the gas-phase DI channel e⁻ + HfH₃ → 2e⁻ + HfH₂⁺ + H was studied in r2SCAN-D4//ωB97X-D3(BJ) (remark: not checked against measurements), where its thermochemical threshold at 0 K equals 10.27 eV.

Within optB88-vdW//r2SCAN+rVV10, the reaction Mo(NtBu)2(NMe2)2 → Mo(NtBu)2(NMe2)* + NMe2* (Mo(NtBu)2(NMe2)2 = bis(tert-butylimido)bis(dimethylamido)molybdenum) at a full inhibitor layer of butylphosphonic acid (bound by BuPO3H2 → PC4H10O3* + ½ H2; 5.4 per nm²) on clean W(110) surface (supercell area of 1.48 nm²) (remark: not checked against measurements; a surface atom is drawn up, over an unknown barrier; from a constrained structure, not a true saddle; its electronic state is in doubt) is found to have a saddle-point energy relative to the isolated reactants of 10.02 eV, a ΔE‡ (from the adsorbed state) of 11.01 eV and an increase in TS energy caused by the inhibitor, relative to the uninhibited surface, each at its best site of 14.82 eV.

Within r2SCAN+rVV10, a shorted capacitor of polar (Pca21) Hf0.5Zr0.5O2 (111) between Al(111) electrodes (6 cation planes thick, ordered alloy, fcc Al strained to fit the film, abrupt single-domain model, polarization counted from cubic fluorite) (remark: not checked against measurements) is found to have a minimum principal strain of the electrode matched to the film (tensile positive) of -4.2 % and a higher principal epitaxial strain of the electrode on the film (tensile positive) of -1.7 %.

Within LDA, tetragonal (P42/nmc) Hf₀.₅Zr₀.₅O₂:Be with Be at a cation-site fraction of 3.12% and compensating V_O at an O-site fraction of 1.56% (in-plane cell vectors of the polar phase's (001) plane scaled by 0% biaxial strain, own orientation of lowest energy, one special quasi-random Zr₁₆Hf₁₅BeO₆₃ cell) (remark: the same calculation in r2SCAN+rVV10 missed its lab check; the tetragonal cell is distorted, and is tetragonal only on average) is found to have a mean static dielectric constant at fixed strain of 33.8, a clamped out-of-plane static dielectric constant with the c axis lying in the film plane of 38.4, an ε_min^S (static, smallest principal value) of 20.0, a median principal value of the static relative permittivity tensor, constant strain of 37.1 and a largest principal static relative permittivity ε^S of 44.3.

Within HSE06 on r2SCAN+rVV10 geometries, a free-standing (011) slab of polar orthorhombic (Pca21) HfO₂ with 8 cation layers (c-axis polarization, NH-for-O substitution on both sides of the slab (3 per side, cell area 37 Å²)) (remark: not checked against measurements; includes the effect of the field from its faces' net charge) is found to have a surface excess energy per unit area, averaged over the top and bottom surfaces and referenced to the crystal and free NH₃ and H₂O at 0 K of 2.896 J/m2 and a formation energy relative to bulk monoclinic P21/c and gas-phase NH₃ and H₂O at 0 K of 911.7 meV per cation.

acidic Si–N hydrolysis (cluster: Si(NH₂)₃-N(CH₃)SiH₃, model for: SiCN, etchant: aq. H₃O⁺) (second alternative to the lowest reaction path found, via an associative mechanism, 3 extra explicit waters, c(etchant) = 1 mol/L) was studied in r2SCAN-D4/SMD//B3LYP-D4 (remark: this method missed its lab check; ωB97M-V's Si-N barriers are far below those from measured etch rates), where its ΔG‡(25 °C, largest rise from reactants or any earlier minimum) equals 57.2 kJ/mol.

Within r2SCAN+rVV10, the reaction Ru(tmm)(CO)3 → Ru(tmm)(CO)2* + CO* (Ru(tmm)(CO)3 = tricarbonyl(trimethylenemethane)ruthenium) at a full inhibitor layer of ethanol (bound by EtOH → C2H5O* + ½ H2; 5.7 per nm²), less one molecule per cell, on clean Ru(0001) surface (supercell area of 1.57 nm²) (remark: the inhibitors move aside, over an unknown barrier) is found to have a Bader charge on the reacting C atom in the transition state of 0.54 e.

Within ωB97M-V/C-PCM//B3LYP-D4 with no outer waters, the aqueous equilibrium [B(OH)4]⁻ + H4SiO4 ⇌ [B(H3SiO4)(OH)3]⁻ + H2O (ligand, in any protonation state: silicate) (remark: not checked against measurements, and ωB97M-V/SMD's mean absolute error on binding constants is 8.1 log units) is found to have a log Keq at 25 °C of 3.4.

Within CCSD(T)//ωB97X-D3(BJ), gaseous MoSCl2 (name: dichlorosulfidomolybdenum) (remark: not checked against measurements) is found to have a vertical ionization energy of 8.87 eV, a first adiabatic ionization energy of 8.68 eV, a vertical electron affinity of 2.11 eV and an EA (adiabatic) of 2.44 eV.

Within RPBE//rev-vdW-DF2, the reaction O2* → 2 O* on Co/Si-terminated CoSi(100) (remark: it probably has a faster way to split) is found to have an energy barrier for the surface reaction from the adsorbed initial state of 0.08 eV and a transition-state energy referenced to the vapor-phase reactant of -1.60 eV.

Within r2SCAN+rVV10, a surface Mo atom (bonded to 10 Mo, and to O of the adsorbate; 0.1 Å above the adsorbate-free surface's top heavy atom) beside intact adsorbed SiMe3(OMe) on bare Mo(110) (coverage 0.89 per nm²) is found to have a shortest Mo–Mo bond length of 2.72 Å, an upper end of the Mo–Mo bond-length range of 3.19 Å and a surface–adsorbate Mo–O bond length of 2.32 Å.

Within r2SCAN with HSE06 band edges, Se on C's site in 4H-SiC (P63mc) (on the 2b site with 4 Si neighbours at a mean 1.88 Å, in the growth that favours it most, with chemical potentials relative to the elements of -0.77 eV for Se and -0.59 eV for C) (remark: not converged with the cell's size; not checked against measurements) is found to have a formation energy E_f of the defect with charge +2 for a Fermi level at the top of the valence band of 0.50 eV and a formation energy with the Fermi level at midgap of 3.64 eV.

Within HSE06, H interstitial in amorphous In-Ga-Zn-O (In:Ga:Zn = 5:1:6) (average for 11 sites where 2 In and 1 Zn surround the hydroxyl oxygen, Fermi energy at the conduction band edge, chemical potential set by ½H₂) (remark: a learned potential made the glass; not checked against measurements) is found to have an E^f (q = +1) of -0.90 eV.

Within r2SCAN+rVV10, Cu adatom on a free-standing 1H-MoS₂ monolayer with a nearest-neighbour S divacancy in the top layer (adsorbed from above) (remark: this method missed its lab check) is found to have a height above the mid-plane of the sheet of 1.82 Å.

gaseous W(CO)5(NH3)⁻ (doublet, anion of: amminepentacarbonyltungsten) was studied in ωB97X-D3(BJ), where its widest C–W–N angle equals 180 deg.

a single Cu adatom on Nb(110) was studied in PBEsol (remark: the same calculation in r2SCAN+rVV10 missed its lab check on metal adatoms), where its adatom adsorption energy E_ads (gas-phase atom as zero, negative if bound) equals -3.708 eV.

Within ωB97M-V//ωB97X-D3(BJ), the gas-phase reaction Ru(C2H5)Cp(CO)2 + cyclo[CH2SiH2CH2SiH2] → Ru(CH2SiH2CH2SiH2CH2CH3)Cp(CO)2 (second reactant: a molecular model of a carbosilane ring of two Si; surface modeled: a low-k organosilicate) (remark: not checked against measurements) is found to have an enthalpy of reaction at 298 K of -88.9 kJ/mol, a reaction Gibbs free energy (T = 100 °C, p = 1 bar) of -23.7 kJ/mol, a reaction Gibbs free energy (T = 200 °C, p = 1 bar) of -5.0 kJ/mol, a reaction Gibbs free energy (T = 300 °C, p = 1 bar) of 13.8 kJ/mol and a reaction Gibbs free energy (T = 400 °C, p = 1 bar) of 32.7 kJ/mol.

Within optB88-vdW//rev-vdW-DF2, a CH₄ adsorbate on γ-phase TiAl(110) with Al termination (remark: the same calculation in rev-vdW-DF2 missed its lab check) is found to have a surface binding energy of the adsorbate, Eb (negative if bound) of -0.14 eV.

Within LAK on r2SCAN geometries, an O atom (bonded to 2 In and 1 Zn; 3.54 Å from the defect) at an O vacancy (charge 0; the missing O was bonded to 2 In and 2 Zn; nearest metals Zn at 1.7 Å, In at 2.0 Å, Zn at 2.3 Å, In at 2.5 Å and In at 3.2 Å) in amorphous In-Ga-Zn oxide (In:Ga:Zn = 3:1:2) (remark: such values missed their lab check; a learned potential made the glass; it may ionize in a larger cell) is found to have a nuclear quadrupole coupling constant C_Q of ¹⁷O of 3.12 MHz.

Within HSE06 on r2SCAN+rVV10 geometries, a free-standing rutile (P42/mnm) TiO₂(110) slab with 4 cation layers ((2×1) surface cell, 2 × (O → NH) substitution per face per 38 Å²) (remark: this method missed its lab check; sensitive to the arrangement of H; the k-mesh can miss a band edge) is found to have a depth of the bulk valence band maximum below the average of the two surface vacuum levels of 6.50 eV.

TiO₂ in the rutile structure with Ti partially replaced by Ga and V (1 and 1, respectively, in 8 formula units) (lowest-energy config. found, stress σ = 0, s.g. P1) was studied in r2SCAN+rVV10 (remark: not checked against measurements), where its V effective coordination number equals 4.3, its maximum displacement d_max of V from its ideal site equals 0.28 Å, its mean bond distance around Ga equals 1.977 Å, its shortest bond distance involving gallium equals 1.951 Å, its Ga effective coordination number equals 6 and its maximum displacement d_max of Ga from its ideal site equals 0.03 Å.

Within RPBE on PBEsol geometries, Ga on Al's site at the 1/2⟨110⟩ edge dislocation in Al (Fm-3m) (Burgers vector 1/2⟨110⟩, line along ⟨112⟩, glide plane (111), one defect per 9.8 Å of line) (remark: the same calculation in r2SCAN missed its lab check) is found to have a defect–dislocation binding energy, positive for attraction of 0.11 eV.

Within HSE06 on r2SCAN geometries, an extra Ca atom in amorphous Si4O5N2 (Fermi level at mid-gap) (remark: not checked against measurements; a learned potential made the glass; no lower charge was tried) is found to have a q of the most stable charge state of 0.00 e.

Within r2SCAN ΔSCF, an O atom (neighbours Ga at 1.84 Å (which has 4 O), Ga at 1.87 Å (4 O), In at 2.18 Å (6 O)) in low-density non-crystalline InGaZnO₄ (mass density 5.53 g/cm³) (no defects, quench #4) (remark: not checked against measurements; a learned potential made the glass) is found to have an EB(O 1s) − ⟨EB(O 1s, defect-free film)⟩ of 0.27 eV.